crystal & symmetry & method & result \\
\hline
tetragonal Al$_3$Fe$_2$ & No. 139 & r²SCAN & surface energy of the lowest termination of the easiest face 1.16 J/m²; work function of the lowest termination of the easiest face 3.13 eV \\
tetragonal Bi$_4$Sc$_5$Te & No. 87 & r²SCAN+rVV10 & surface energy of the lowest termination of the easiest face 0.62 J/m²; work function of the lowest termination of the easiest face 3.87 eV \\
cubic In$_5$CaO$_8$ & No. 216 & r²SCAN & surface energy of the lowest termination of the easiest face 0.72 J/m² \\
hexagonal InFe$_3$Ge$_2$ & No. 191 & r²SCAN & surface energy of the lowest termination of the easiest face 0.79 J/m²; work function of the lowest termination of the easiest face 4.66 eV \\
MnIr7 & Fm-3m & r²SCAN & surface energy of the lowest termination of the easiest face 2.40 J/m²; work function of the lowest termination of the easiest face 5.51 eV \\
cubic RuMn$_2$Si & No. 216 & r²SCAN & surface energy of the lowest termination of the easiest face 1.77 J/m²; work function of the lowest termination of the easiest face 4.46 eV \\
orthorhombic Co$_5$Fe$_3$ & No. 65 & r²SCAN & surface energy of the lowest termination of the easiest face 2.35 J/m²; work function of the lowest termination of the easiest face 4.75 eV \\
cubic Hf$_4$N & No. 221 & r²SCAN & surface energy of the lowest termination of the easiest face 1.71 J/m²; work function of the lowest termination of the easiest face 3.51 eV \\
orthorhombic ZrHfAs & No. 62 & r²SCAN & surface energy of the lowest termination of the easiest face 1.54 J/m²; work function of the lowest termination of the easiest face 3.94 eV \\
orthorhombic Sc$_5$As$_4$Se & No. 71 & r²SCAN & surface energy of the lowest termination of the easiest face 0.69 J/m²; work function of the lowest termination of the easiest face 3.74 eV \\
tetragonal In$_4$GeS$_3$ & No. 139 & r²SCAN & surface energy of the lowest termination of the easiest face 0.29 J/m²; work function of the lowest termination of the easiest face 4.00 eV \\
Nb3SbTe3 & P63/m & r²SCAN+rVV10 & surface energy of the lowest termination of the easiest face 0.59 J/m² \\
orthorhombic IrMn$_2$ & No. 63 & r²SCAN & surface energy of the lowest termination of the easiest face 2.00 J/m²; work function of the lowest termination of the easiest face 4.69 eV \\
monoclinic Sn$_3$AlLa$_3$ & No. 12 & r²SCAN+rVV10 & surface energy of the lowest termination of the easiest face 0.80 J/m² \\
hexagonal Sn$_5$Pt$_4$ & No. 194 & r²SCAN+rVV10 & surface energy of the lowest termination of the easiest face 0.97 J/m²; work function of the lowest termination of the easiest face 4.47 eV \\
rhombohedral W$_3$V$_3$Si$_2$ & No. 155 & r²SCAN & surface energy of the lowest termination of the easiest face 2.44 J/m²; work function of the lowest termination of the easiest face 4.30 eV \\
tetragonal ordered CdGe$_{0.5}$Si$_{0.5}$As$_2$ & No. 82 & r²SCAN+rVV10 & surface energy of the lowest termination of the easiest face 0.71 J/m² \\
Y5In2O2 & Imma & r²SCAN & surface energy of the lowest termination of the easiest face 0.81 J/m²; work function of the lowest termination of the easiest face 2.99 eV \\
PdAuSn2 & P-3m1 & r²SCAN & surface energy of the lowest termination of the easiest face 0.79 J/m²; work function of the lowest termination of the easiest face 4.24 eV \\
tetragonal AuTc$_2$Hf$_3$ & No. 123 & r²SCAN & surface energy of the lowest termination of the easiest face 1.52 J/m²; work function of the lowest termination of the easiest face 4.75 eV \\
tetragonal InRhAu$_2$ & No. 99 & r²SCAN & surface energy of the lowest termination of the easiest face 0.72 J/m²; work function of the lowest termination of the easiest face 4.85 eV \\
Cu2Au5In & I4/mmm & r²SCAN & surface energy of the lowest termination of the easiest face 0.60 J/m² \\
Th2OsSi2 & C2/m & r²SCAN+rVV10 & surface energy of the lowest termination of the easiest face 1.28 J/m² \\
tetragonal TiYSi & No. 129 & optB86b-vdW & surface energy of the lowest termination of the easiest face 0.99 J/m²; work function of the lowest termination of the easiest face 3.13 eV \\
Zr6CoAl2 & P-62m & r²SCAN & surface energy of the lowest termination of the easiest face 1.76 J/m² \\
rhombohedral Sc$_2$Pa & No. 166 & r²SCAN & surface energy of the lowest termination of the easiest face 1.21 J/m²; work function of the lowest termination of the easiest face 3.68 eV \\
rhombohedral Al$_3$NiZr$_2$ & No. 166 & r²SCAN & surface energy of the lowest termination of the easiest face 1.64 J/m²; work function of the lowest termination of the easiest face 4.37 eV \\
Li2Sr2Nb3O10 & I4/mmm & r²SCAN+rVV10 & surface energy of the lowest termination of the easiest face 0.78 J/m² \\
tetragonal SnY$_5$S$_4$ & No. 87 & r²SCAN+rVV10 & surface energy of the lowest termination of the easiest face 0.73 J/m²; work function of the lowest termination of the easiest face 2.93 eV \\
tetragonal zirconium monotelluride & No. 129 & r²SCAN & surface energy of the lowest termination of the easiest face 0.09 J/m²; work function of the lowest termination of the easiest face 3.66 eV \\
hexagonal InZnSc & No. 186 & r²SCAN & surface energy of the lowest termination of the easiest face 1.02 J/m²; work function of the lowest termination of the easiest face 4.38 eV \\
Zr8C4N3 & C2/m & GGA-PBEsol & surface energy of the lowest termination of the easiest face 1.71 J/m²; work function of the lowest termination of the easiest face 2.80 eV \\